Computed values

r2SCAN meta-GGA predicts that Ni3AgSb2Bi [Cm] has a theoretical density of 9.596 g cm⁻³, an average nearest-neighbour interatomic distance of 2.553 Å, an a-axis length of 12.50 Å, a lattice parameter b of 4.106 Å, a c-axis lattice parameter of 5.044 Å and a β angle of the conventional unit cell of 100.1 degrees. r2SCAN meta-GGA predicts that Ir3PdCa2Ge2P2 [C2] has a theoretical density of 9.409 g cm⁻³, an average nearest-neighbour interatomic distance of 2.543 Å, an a-axis length of 5.805 Å, a lattice parameter b of 10.15 Å, a c-axis lattice parameter of 5.814 Å and a β angle of the conventional unit cell of 90.51 degrees. r2SCAN meta-GGA gives Zn4Au4Pt [I4/mmm] a theoretical density of 14.63 g cm⁻³, an average nearest-neighbour interatomic distance of 2.710 Å, an a-axis length of 8.768 Å, a c-axis lattice parameter of 3.673 Å and an average Zn-site bond length (12 nearest neighbors) of 2.800 Å. r2SCAN meta-GGA gives CrLuB4 [Cmmm] a theoretical density of 8.006 g cm⁻³, an average nearest-neighbour interatomic distance of 1.954 Å, an a-axis length of 7.172 Å, a lattice parameter b of 9.241 Å, a c-axis lattice parameter of 3.382 Å and an average Lu-site bond length (14 nearest neighbors) of 2.645 Å. GGA-PBEsol predicts that MnPd5Ni6 [Pmm2] has a theoretical density of 10.40 g cm⁻³, an average nearest-neighbour interatomic distance of 2.523 Å, an a-axis length of 2.650 Å, a lattice parameter b of 4.218 Å, a c-axis lattice parameter of 13.42 Å and an average Mn-site bond length (12 nearest neighbors) of 2.545 Å. r2SCAN meta-GGA gives η-manganese(II) nitride (spins alternating (100) planes) a theoretical density of 6.023 g cm⁻³ and an average nearest-neighbour interatomic distance of 1.998 Å. GGA-PBEsol gives Sn6BiAs [R3m] a theoretical density of 7.562 g cm⁻³, an average nearest-neighbour interatomic distance of 2.893 Å, an a-axis length of 8.644 Å, a c-axis lattice parameter of 10.14 Å and an average Sn-site bond length (6 nearest neighbors) of 3.089 Å. GGA-PBEsol predicts that cubic tungsten carbide has a theoretical density of 15.86 g cm⁻³, an average nearest-neighbour interatomic distance of 2.173 Å, an a-axis length of 4.345 Å and an average W-site bond length (6 nearest neighbors) of 2.173 Å. When it is measured, a = 4.22 Å (cubic, powder, X-ray diffraction). When WC (α, hexagonal, P-6m2) is measured, the density is 15.7 g/cm³ (293 K). r2SCAN meta-GGA predicts that Ru3Ge [P63/mmc] has a theoretical density of 11.35 g cm⁻³, an average nearest-neighbour interatomic distance of 2.634 Å, an a-axis length of 5.461 Å, a c-axis lattice parameter of 4.256 Å and an average Ru-site bond length (12 nearest neighbors) of 2.692 Å. HSE06 hybrid DFT gives AgBC4N4 [P-43m] (-0.8% biaxial strain in the (001) plane) a theoretical density of 1.917 g cm⁻³, an average nearest-neighbour interatomic distance of 1.306 Å, a minimum first-shell coordination distance d_min of N of 1.151 Å, a longest center-to-vertex distance in the N coordination polyhedron of 1.151 Å and an out-of-plane strain normal to (001) of 1.375 %. In experiments on unstrained AgBC4N4 (cubic, P-43m), the density is 1.964 g/cm³ (X-ray density). r2SCAN meta-GGA predicts that Al6NbZr [Amm2] has a theoretical density of 4.391 g cm⁻³, an average nearest-neighbour interatomic distance of 2.809 Å, an a-axis length of 8.047 Å, a lattice parameter b of 5.696 Å, a c-axis lattice parameter of 17.13 Å and an average Al-site bond length (12 nearest neighbors) of 2.849 Å. r2SCAN meta-GGA gives In2Cu5 [Cccm] a theoretical density of 8.964 g cm⁻³, an average nearest-neighbour interatomic distance of 2.542 Å, an a-axis length of 6.503 Å, a lattice parameter b of 11.38 Å, a c-axis lattice parameter of 5.481 Å and an average distance from the Cu site to its first coordination shell of 2.658 Å. r2SCAN meta-GGA predicts that SnGe [P63/mmc] has a theoretical density of 6.597 g cm⁻³, an average nearest-neighbour interatomic distance of 2.890 Å, an a-axis length of 4.006 Å, a c-axis lattice parameter of 6.931 Å and a smallest separation between any tin atom and another atom of 2.890 Å. rev-vdW-DF2 predicts that Al2Tl2Se3Te [Pm] has a theoretical density of 5.848 g cm⁻³, an average nearest-neighbour interatomic distance of 2.516 Å, an a-axis length of 6.993 Å, a lattice parameter b of 3.949 Å, a c-axis lattice parameter of 8.822 Å and a β angle of the conventional unit cell of 105.4 degrees. GGA-PBEsol gives Mo2Sb3 [R-3c] a theoretical density of 8.290 g cm⁻³, an average nearest-neighbour interatomic distance of 2.660 Å, an a-axis length of 6.241 Å, a c-axis lattice parameter of 19.85 Å and an average Mo-site bond length (7 nearest neighbors) of 2.758 Å. r2SCAN meta-GGA predicts that WTeO6 [P6/mmm] has a theoretical density of 5.787 g cm⁻³, an average nearest-neighbour interatomic distance of 1.895 Å, an a-axis length of 7.317 Å and a c-axis lattice parameter of 7.566 Å.